With r2SCAN meta-GGA, we obtain for CsO3 (P21/c) an average Cs Bader charge of 0.90 e and an average O Bader charge of -0.30 e.

With r2SCAN meta-GGA, we obtain for La2Pd4GaAs3 (P-4m2) an average La Bader charge of 1.63 e, an average Pd Bader charge of -0.54 e, an average Ga Bader charge of 0.26 e and an average As Bader charge of -0.46 e.

With r2SCAN meta-GGA, we obtain for monoclinic In3Na2Ge (Cm) an average Na Bader charge of 0.82 e, an average In Bader charge of -0.24 e and an average Ge Bader charge of -0.91 e.

Calculations on KCaCrO4 (P21/m) with r2SCAN+U yield an average K Bader charge of 0.88 e, an average Ca Bader charge of 1.61 e, an average Cr Bader charge of 2.04 e and an average O Bader charge of -1.13 e.

With r2SCAN+rVV10, we obtain for monoclinic RuK3Cl6 (P2_1/c) an average K Bader charge of 0.86 e, an average Ru Bader charge of 1.24 e and an average Cl Bader charge of -0.64 e.

Calculations on CrFe2Pt8 (C2/m) with r2SCAN meta-GGA yield an average Cr Bader charge of 1.18 e, an average Fe Bader charge of 0.96 e and an average Pt Bader charge of -0.39 e.

Calculations on CsAsS2 (C2/c) with r2SCAN+rVV10 yield an average Cs Bader charge of 0.83 e, an average As Bader charge of 0.83 e and an average S Bader charge of -0.83 e.

With r2SCAN+U+rVV10, we obtain for monoclinic Fe2TlBr6 (C2) an average Tl Bader charge of 0.72 e, an average Fe Bader charge of 1.30 e and an average Br Bader charge of -0.55 e.

With r2SCAN meta-GGA, we obtain for cubic InPd12Y4 (Im-3m) an average Y Bader charge of 1.79 e, an average Pd Bader charge of -0.64 e and an average In Bader charge of 0.49 e.

With r2SCAN meta-GGA, we obtain for Fe6Zn2C (P4/mmm) an average Fe Bader charge of 0.26 e, an average Zn Bader charge of -0.06 e and an average C Bader charge of -1.43 e.

With r2SCAN meta-GGA, we obtain for hexagonal Pt6Sr2Ge3 (P-62m) an average Sr Bader charge of 1.41 e, an average Pt Bader charge of -0.67 e and an average Ge Bader charge of 0.39 e.

Calculations on tetragonal TaZrCrO6 (P4_2nm) with r2SCAN+U yield an average Cr Bader charge of 1.93 e, an average Zr Bader charge of 2.71 e, an average Ta Bader charge of 3.05 e and an average O Bader charge of -1.28 e.

Calculations on Y2MgZn2 (P4/mbm) with r2SCAN meta-GGA yield an average Y Bader charge of 1.50 e, an average Mg Bader charge of 0.94 e and an average Zn Bader charge of -1.97 e.

With r2SCAN meta-GGA, we obtain for tetragonal Sn2Ga4CoLa2 (I4/mmm) an average La Bader charge of 1.34 e, an average Co Bader charge of -0.23 e, an average Ga Bader charge of -0.36 e and an average Sn Bader charge of -0.49 e.

Calculations on orthorhombic Au4Pd3Cr (Immm) with r2SCAN meta-GGA yield an average Cr Bader charge of 1.04 e, an average Pd Bader charge of -0.14 e and an average Au Bader charge of -0.16 e.

With r2SCAN meta-GGA, we obtain for hexagonal InPdLu (P-62m) an average Lu Bader charge of 1.63 e, an average Pd Bader charge of -1.40 e and an average In Bader charge of -0.22 e.